First-principles data

## alpha-Al2O3, interstitial Cu atom, total magnetic moment 1 μB for q = +2 and 0 μB for q = +1
HSE06 results
remark: such values missed their lab check
relaxation energy (charge +2, from the geometry of charge +1): 1.46 eV
Huang Rhys factor (charge +2, from the geometry of charge +1): 19
effective phonon energy (charge +2, along the +2/+1 configuration coordinate): 70 meV
relaxation energy (charge +1, from the geometry of charge +2): 1.51 eV
Huang Rhys factor (charge +1, from the geometry of charge +2): 20
effective phonon energy (charge +1, along the +2/+1 configuration coordinate): 69 meV

## wurtzite GaN, pair made of an Al substitutional on Ga and a Be substitutional on Ga, total magnetic moment 1 μB for q = 0 and 0 μB for q = -1
HISS results
remark: from an extrapolated curve; such values missed their lab check
relaxation energy (charge 0, from the geometry of charge -1): 1.28 eV
Huang Rhys factor (charge 0, from the geometry of charge -1): 31